Simulation summary

- W(110)/m-HfO2(010)/W(110) MIM structure with 5.6 added oxygen atoms per nm², Hf atom (bonded to 5 O at 2.02 to 2.13 Å and 1 N at 2.13 Å; bonded to the added N; 2.9 Å into the monoclinic HfO2(010) from the electrode's outer plane) at N on O's site (1.7 Å into the monoclinic HfO2(010) from the electrode's outer plane) in a stack: LAK ΔSCF on r2SCAN geometries (remark: atoms' shifts narrowly missed their lab check; one small model of the interface; the shift's zero is unsure by a few tenths of an eV; the frozen core made Hf's shifts 21% too large in test molecules) Hf 4f CLS vs. the average BE 3–5.5 Å from the metal in defect-free m-HfO2(010) -0.36 eV
- m-HfO2, substitutional carbon impurity at the oxygen site next to hydrogen in an interstitial position (C_{O}–H_{i}), charge -1, on the O site with 4 Hf at 2.14 to 2.25 Å, atom: Hf with 6 O at 2.05 to 2.33 Å, 1 C at 2.17 Å and 1 H at 2.17 Å, 2.2 Å from the defect: r2SCAN ΔSCF (remark: such values missed their lab check, which had only other elements; the frozen core may make Hf's shifts 10 to 20% too large) Hf 4f BE shift vs. pristine crystal -0.86 eV, Hf 4f initial-state CLS vs. defect-free bulk -0.65 eV, screening contribution to the Hf 4f binding-energy shift with respect to the pristine crystal -0.21 eV
- monoclinic-phase (001) HfO2 on top of a-SiO2, Hf atom (bonded to 6 O at 2.07 to 2.33 Å; 2.0 Å from the defect's centre; 1.4 Å into the monoclinic HfO2 from the interface) at an O vacancy (charge 0; 1.5 Å into the monoclinic HfO2 from the interface) in a stack: HSE06 ΔSCF (remark: atoms' shifts narrowly missed their lab check; one small model of the interface; the frozen core made Hf's shifts 21% too large in test molecules) defect-induced shift in the Hf 4f binding energy of the same atom -0.55 eV
- amorphous HfO2 between TiN(001) electrodes with 5.2 more O per nm², Hf atom (bonded to 6 O at 2.03 to 2.38 Å and 1 Cl at 2.64 Å; bonded to the added Cl; 3.5 Å into the amorphous HfO2 from the electrode's outer plane) at interstitial Cl (2.3 Å into the amorphous HfO2 from the electrode's outer plane) in a stack: PBEsol ΔSCF on r2SCAN geometries (remark: atoms' shifts narrowly missed their lab check; one small model of the interface; the stack has a lower, rebuilt form; includes a wider rearrangement of the stack; the frozen core made Hf's shifts 21% too large in test molecules) defect-induced shift in the Hf 4f binding energy of the same atom -0.37 eV, Hf 4f initial-state shift referenced to the same atom without the defect -0.43 eV, final-state (screening) contribution to the Hf 4f binding energy shift relative to the same atom in the defect-free structure 0.06 eV